Simulation summary

Crystal, Space group, System, Theory, Tensile surface stress averaged over directions [N/m]
(0 1 0)-oriented Ga2CoSc surface, Cmcm, terminated by Sc over 2 Ga, r²SCAN, 0.0
(0001)-oriented D019 Ir3W surface, -, terminated by Ir3W over Ir3W, r²SCAN, 4.9
(10-11)-oriented Ni2ZrLaGe2 surface, P-3m1, terminated by a half layer of Zr over Ni, r²SCAN, -0.1
(1 0 0)-oriented Ir4LaB4 surface, P4_2/n, terminated by a half layer of La over Ir, r²SCAN, -0.1
CuGaSeS, Cc, "(010) surface, ending in Cu over GaSeS", r²SCAN, 0.4
CdBeS2, Pmc21, "(010) surface, ending in Cd over S", r²SCAN, 0.1
(1 0 0)-oriented Fe4TiSc surface, F-43m, terminated by a half layer of Sc over 2 Fe, r²SCAN, 1.7
(0001)-oriented Ga3Sc9O2 surface, P-3m1, terminated by Sc3Ga over O, r²SCAN, 1.6
(1 1 0)-oriented PdLi3 surface, Fm-3m, terminated by PdLi3 over PdLi3, r²SCAN, 0.5
BaMn(CO3)2, R-3, "(10-14) surface, ending in O over O and O", r2SCAN+U, 1.0
(1 0 0)-oriented cubic Laves phase Rh2La surface, -, terminated by a half layer of Rh over La, r²SCAN, 2.2
(1 1 1)-oriented Fe21Mn2B6 surface, Fm-3m, terminated by 3 Fe over 3 Fe and 3 B, r²SCAN, 1.5
CaGe, Cmcm, "(001) surface, ending in half a plane of CaGe over CaGe", r²SCAN, 1.3
SiTe3, Pnma, "(100) surface, ending in 2 Te over Te", r2SCAN+rVV10, 0.3
(2 0 1)-oriented beta-PbO surface, -, terminated by Pb over a half layer of O and Pb, r2SCAN+rVV10, 0.1
(1 0 -2)-oriented LaGeS3 surface, P2_1/c, terminated by S over La, r²SCAN, -0.1
(1 0 -1)-oriented GaInAu2 surface, P2_1/m, terminated by a half layer of Ga over Au, r²SCAN, 0.0
(0 1 0)-oriented GaLa2N3 surface, C2/c, terminated by a half layer of Ga4N2 over La2N3, r²SCAN, 1.3
NbAu2, P6/mmm, "(10-10) surface, ending in Au over Nb", r²SCAN, 3.8
(1 0 0)-oriented GaCuMg4 surface, I422, terminated by a half layer of CuGa over 2 Mg, r²SCAN, 0.4
(0 0 1)-oriented TlPr2 surface, Pmmn, terminated by Tl over Pr, r²SCAN, 1.1
(0 0 1)-oriented Sc2Te surface, Pnma, "terminated by a half layer of Sc over Te, Sc, Te, Sc, Sc, Sc, ScTe, ScTe, Sc, Sc, Sc, Te, Sc, Te, 2 Sc and Te", r²SCAN, 0.5
(0 0 1)-oriented Bi4P6Se18 surface, P-1, terminated by Se over Se and 3 Se, r2SCAN+rVV10, 0.0
BaP4Te2, Pnma, "(101) surface, ending in half a plane of Te over Ba", r2SCAN+rVV10, 0.1
Sr2PdSb2, C2/m, "(010) surface, ending in Sr2PdSb2 over Sr2PdSb2", r2SCAN+rVV10, 0.1
(0 0 1)-oriented Fe2YbGe2 surface, I4/mmm, terminated by a half layer of Yb over Ge, r²SCAN, 1.4
(1 1 0)-oriented face-centered cubic Sm surface, -, terminated by Sm over Sm, r²SCAN, 1.1
(0 0 1)-oriented YLaTe3 surface, Cmcm, terminated by a half layer of LaTe over Te, r2SCAN+rVV10, -0.2
(1 0 -1)-oriented Bi3Zn2Ca2 surface, C2/m, terminated by Bi over Zn, r2SCAN+rVV10, 1.2
(1 1 0)-oriented Tl3Eu surface, Pm-3m, terminated by a half layer of Tl over EuTl, r²SCAN, 0.5
(0 0 1)-oriented AuLa5Se4 surface, Immm, terminated by a half layer of LaAu over LaSe, r2SCAN+rVV10, 0.7
(0 1 0)-oriented SnPtSe surface, Pca2_1, terminated by Se over Pt, r²SCAN, 0.5